Simulation summary

- Ge3Si5 (Cm), -1.5% uniaxial strain along [100]: GFN1-xTB (tight binding) energy relative to the unstrained cell 2.058 meV/atom, uniaxial stress, positive in tension -1.921 GPa
- Y2Sc2InN5 (R3m), -1.5% isotropic strain within the (11-20) plane: PET-OMat-S (machine-learned potential) energy relative to the unstrained cell 6.914 meV/atom, mean in-plane stress, positive in tension -5.744 GPa
- A7 Sb, -1% isotropic strain within the (0001) plane: GGA-PBE energy relative to the unstrained cell 1.703 meV/atom, mean in-plane stress, positive in tension -0.827 GPa
- Al2NP (P3m1), +0.75% isotropic strain within the (0001) plane: r²SCAN energy relative to the unstrained cell 1.304 meV/atom, mean in-plane stress, positive in tension 1.817 GPa
- rutile TiO2 (P4_2/mnm), +0.5% isotropic strain within the (001) plane: LDA energy relative to the unstrained cell 0.628 meV/atom, mean in-plane stress, positive in tension 1.986 GPa
- w-BN, ε_biax = +1.6% in the (11-20) plane, all other strains zero: PET-OMAD-S (machine-learned potential) energy relative to the unstrained cell 8.821 meV/atom, mean in-plane stress, positive in tension 14.52 GPa
- Sc2GaAlO6 (Cm), -0.5% uniaxial strain along [100]: MACE-MPA-0 (machine-learned potential) energy relative to the unstrained cell 0.112 meV/atom, uniaxial stress, positive in tension -0.655 GPa
- TaP (P-6m2), ε_biax = -2.25% in the (11-20) plane, all other strains zero: PET-OMat-S (machine-learned potential) energy relative to the unstrained cell 26.99 meV/atom, mean in-plane stress, positive in tension -12.67 GPa